DFT results

| compound | case | functional | remark | result |
|---|---|---|---|---|
| Si(001)-(2×1):H surface | band of the rock of BH2 bonded to two Si (one mode per cell) at the reacting site after the step BH3(g) + H* → BH2* + H2(g) (at a surface Si atom), 2.4 nm² surface cell | PBEsol | the product may have lower forms | harm. freq. 515 1/cm |
| sapphire (Al2O3) | carbon substituting for oxygen (CO), charge -2, C1 symmetry, local vibrational mode: the 2nd highest of 2 | r2SCAN | its lab check passed, but had no case like this; may lie within the host's longitudinal optical band | harm. freq. 916 1/cm; ω_harm (¹²C → ¹³C at the defect's C) 894 1/cm |